Crystal	Space group	Case	Functional	Remark	Result
isolated Sn adatom on clean wurtzite ZnO(10-10)	-	before reaction with the surface	r²SCAN+rVV10	this method missed its lab check; rests on an intact structure that is metastable against reacting with the surface	adatom binding energy Eb, free-atom reference (positive = bound) 2.41 eV
lithium fluoride	Fm-3m, #225	cleavage on the (211) plane, stepped cleavage surface, 5.64 Å × 6.91 Å surface cell	r2SCAN meta-GGA	not checked against measurements; the clean faces are a reconstruction, which may need heat to form	work of cleavage into two relaxed surfaces with the energetically most favourable structure found at the r2SCAN level 1.711 J/m^2
IGZO	P2/m, #10	Sn_Ga-Li_Zn, Ga and Zn ordered in rows, charge +1, spin 1/2, about C1 symmetry, nucleus: In with 6 O at 2.15 to 2.24 Å, 4.61 Å from the atom with the most spin	PBEsol on HSE06 geometries	-	indium-115 quadrupole coupling constant eQV_zz/h 192 MHz; local spin population from Voronoi analysis 0.000 electrons
monoclinic-phase HfO2(001) capacitor with Ti3AlC(001) electrodes	-	C atom (bonded to 5 Ti at 2.02 to 2.09 Å and 1 Al at 2.07 Å; bonded to the added Al; 2.1 Å into the electrode from the electrode's outer plane) at Al on Ti's site (in the electrode's outer plane) in a stack	r²SCAN ΔSCF	atoms' shifts narrowly missed their lab check; one small model of the interface; the stack's own moments are left out	C 1s BE (vs. EF, calibrated to one measured line) 282.02 eV; C 1s core-electron binding energy (CEBE) minus its mean inside the electrode without the defect 0.04 eV
gaseous TiCl2(hfac)	-	name: dichloro(hexafluoroacetylacetonato)titanium	ωB97M-V//ωB97X-D3(BJ)	not checked against measurements	adiabatic ionization energy (AIE) 8.00 eV
a-InZnO (In:Zn = 1:1)	-	O atom (bonded to 2 In and 2 Zn at 2.00 to 2.17 Å), quenched sample no. 7, free of defects	HSE06 on r²SCAN geometries	such values missed their lab check; a learned potential made the glass	¹⁷O quadrupolar coupling constant C_Q -2.67 MHz
gaseous NbCl4(NEtMe)	-	name: tetrachloro(ethylmethylamido)niobium	r²SCAN-D4//ωB97X-D3(BJ)	not checked against measurements	IP_vert 9.22 eV; vertical electron affinity 1.93 eV; EA_ad 2.38 eV; vertical detachment energy of the anion 2.59 eV
wurtzite Al0.67Sc0.33N carrying Si on the cation sublattice at 4.17% site occupancy and C on the anion sublattice at 4.17% site occupancy	-	unstressed, one Al30Sc16Si2C2N46 SQS, uniform polarity inversion across the flat-layer hexagonal state	DFT-LDA	not checked against measurements	energy barrier to polarisation reversal, ΔEb 70.1 meV per formula unit; E_reversed − E_initial (dopants fixed in place) 15.9 meV per formula unit; half the switched polarization along c 106.9 μC/cm2
α-cristobalite SiO2(101) with 4.9 single silanols per nm²	-	band of the O-H stretch of OH bonded to Si (one mode per cell) at the reacting site after the step Ge-O-H* + HfCl4 → Ge-O-HfCl3* + HCl (earlier: GeCl4 binds at O-H and loses Cl as HCl, then H2O replaces the grafted group's Cl with OH, releasing HCl (three times)), 1.6 nm² cell	r²SCAN+rVV10	the product may have lower forms	average bond length for the stretching mode 0.961 angstrom; bond-parallel Cartesian force constant k∥ between the two bonded atoms 50.1 eV/Å²
ordered Mg0.5Zn0.5O	Pmc2_1, #26	Ni_i, ordered alloy, chemical potentials referenced to the elemental phases	rev-vdW-DF2 with HSE06 band edges	a lower state may be missing; an unsure finite-size correction; not checked against measurements	formation energy (EF = Eg/2) 2.64 eV; equilibrium charge state for a mid-gap Fermi level 2 e
a-GaZnO (Ga:Zn = 2:1)	-	O atom (bonded to 3 Ga; 3.09 Å from the defect) at interstitial H (charge +1; as a hydroxyl; nearest metals Ga at 2.4 Å, Zn at 2.5 Å, Ga at 2.6 Å, Ga at 3.0 Å and Ga at 3.1 Å)	r2SCAN meta-GGA	not checked against measurements; a learned potential made the glass; without the cell's charged background, about 0.2 eV higher per unit of positive charge; with the core hole its sign may differ	initial-state O 1s binding energy relative to the average for oxygen in the defect-free film 0.41 eV; O 1s BE shift (initial state only, same atom, defective minus pristine) -0.01 eV
alpha-quartz GeO2	P3121	Al on Ge's site next to N on O's site, charge +1, spin 1/2, about C1 symmetry, nucleus: Ge with 4 O at 1.72 to 1.88 Å, 2.92 Å from the atom with the most spin	r²SCAN on HSE06 geometries	-	CQ(⁷³Ge) -55.3 MHz; local spin population from Voronoi analysis 0.002 electrons
carbon	Fd-3m, #227	C_i-Ge_C, lowest formation energy configuration for each q	HSE06 hybrid DFT	the spin is unsure	(0/-1) acceptor level above the valence band 3.04 eV; pressure coefficient of the (0/-1) transition level relative to the valence band maximum 0 meV/GPa; shift per unit pressure of the (0/-1) trap depth measured from the conduction band edge, EC − ET 6 meV/GPa
bare Ir(111)	-	band of the antisymmetric C-H stretch of CH3 bonded to Pt (4 modes per cell) at the reacting site after the step Pt(MeCp)Me3 → Pt(MeCp)Me2* + Me*, 1.0 nm² cell	rev-vdW-DF2	not checked against measurements; other bonds also changed, which the equation doesn't show; the product may have lower forms	infrared band strength per cell for out-of-plane polarisation 12 km/mol
a-InGaO (In:Ga = 2:1)	-	O atom (bonded to 3 In; to 3 In and 1 Ga without the defect; 3.66 Å from the defect) at interstitial H (charge -1; as H on metal; nearest metals In at 2.0 Å, In at 2.0 Å, Ga at 3.0 Å, Ga at 3.2 Å and In at 3.5 Å)	r2SCAN meta-GGA	such values missed their lab check; a learned potential made the glass; usually not the lowest form at this charge; includes a lasting rearrangement of the glass; the sign means little, as η is near 1	¹⁷O quadrupolar coupling constant C_Q 2.86 MHz; quadrupolar asymmetry parameter ηQ 0.94
calcium fluoride	Fm-3m, #225	La_Ca-La_Ca, lowest formation energy configuration for each q	HSE06 hybrid DFT	the supercell may bias an open shell's anisotropy; not checked against measurements	lowest principal elastic dipole moment at charge +1 and EF = Ev (positive sign: defect expands the lattice) 9.2 eV; median eigenvalue of Pij for q = +1 and EF = Ev (positive = lattice expansion) 11.0 eV; P1 in the +1 charge state for EF = Ev (elastic dipole principal values ordered P1 ≥ P2 ≥ P3, positive for dilatation of the crystal) 12.7 eV
atomic Cl adsorbed on Si-terminated NiSi2(111) precovered with 7.8 CO per nm²	-	1.15 nm² cell	rev-vdW-DF2	the layer rearranges into a lower form than its reference; an adsorbed state may be short-lived; the layer has a lower arrangement that the search missed; the layer is metastable	adsorbate net charge from Bader charge analysis -0.72 e; adsorption-induced work function shift Δφ 0.03 eV; upper end of the adsorbate's harmonic vibrational spectrum 296 1/cm
crystalline InAlP2 (P-4m2) with 6.8×10²⁰ cm⁻³ of Si impurities at 6.25% In-site occupancy	-	ordered alloy, periodically repeated neutral dopants, lattice constants fixed at the undoped r2SCAN values, no SOC	r2SCAN meta-GGA	not checked against measurements	Fermi energy referenced to the CBM (RBA, dopant-free host, same electron density) 0.264 eV; N(EF) of the undoped host with rigid bands filled to the same electron concentration 4.8e+21 per eV per cm³
Pt(111)-supported Re5 cluster	-	most stable flat-lying geometry	r²SCAN+rVV10	-	d_min(Re-Re) in the cluster 2.44 angstrom; nearest-neighbor distance to a surface Pt atom 2.53 angstrom; Σq_Bader over the cluster atoms 1.92 e; μ_spin(cluster), Hirshfeld 2.8 Bohr magnetons; cluster/support interaction energy with the isolated cluster kept at its adsorbed geometry (positive for attraction) 17.55 eV
the fifth transition state in the aqueous cleavage of the Si-N bond of SiF3-NHSiF3 (a cluster model of silicon nitride) by HF2⁻	-	3 further explicit waters, etchant at 1 mol/L, associative path; at this point: H transfer	ωB97M-V/SMD//B3LYP-D4	-	Wiberg bond order between the central Si and the leaving N 0.36; q_IAO(central Si) 1.99 e; q_IAO(leaving N) -1.00 e
AlN(10-10), with one NH2 on each top Al and one H on each top N	-	surface N atom (bonded to 2 H and Al, and to Si of the adsorbate; donating an H bond to N; 0.2 Å above the adsorbate-free surface's top heavy atom; one of 2 alike) beside intact adsorbed SiH2Cl2, coverage 1.08 per nm²	r²SCAN on r²SCAN+rVV10 geometries	partly dissociated, with a bond stretched by over 18%	atoms-in-molecules (AIM) charge on N in the ground state -1.68 e; net Bader charge of the core-ionized nitrogen atom, core-hole charge included -1.47 e; initial-state N 1s CLS range over like atoms (max − min) 0.05 eV
decomposition of surface-bound MoO2I2 to surface-bound MoOI2 and O on Mo(321) with 10.8 coadsorbed H atoms per nm²	-	in-plane cell area 1.11 nm²	harmonic transition-state theory on RPBE//rev-vdW-DF2	the layer rearranges into a higher form than its reference, and a lower one may exist; may be too fast, as any rise to the separated fragments isn't counted	log10(sr) at 300 °C, with sr the reactive sticking coefficient without blocking by the layer 0.0
orthorhombic yttrium fluoride	-	C_Y	r2SCAN meta-GGA	the spin is unsure	no. of unpaired e⁻ (charge +1) 0.0; no. of unpaired e⁻ (charge -1) 0.0; no. of unpaired e⁻ (charge -2) 1; no. of unpaired e⁻ (charge -3) 2; no. of unpaired e⁻ (charge -4) 1; no. of unpaired e⁻ (charge -5) 0.0
niobium	-	Be_Nb	r2SCAN meta-GGA	the same calculation in PBEsol missed its lab check	trace of the relaxation volume tensor -7.4 Å^3; strain derivative of the formation energy under tensile biaxial strain in the (110) plane 38 meV/%; slope of defect formation energy vs. axial tensile strain, uniaxial stress in the [100] direction 24 meV/%